First-principles data

When an O atom (bonded to 1 In, 1 Ga and 2 Zn; 3.31 Å from the defect) at interstitial H (charge -1; as H on metal; nearest metals Zn at 1.7 Å, Ga at 1.9 Å, Zn at 2.4 Å, Ga at 2.5 Å and In at 3.4 Å) in amorphous 1:2:1 indium-gallium-zinc oxide is calculated with LAK on r2SCAN geometries (remark: such values missed their lab check; a learned potential made the glass; usually not the lowest form at this charge), the nuclear quadrupole coupling constant C_Q of ¹⁷O is -4.13 MHz.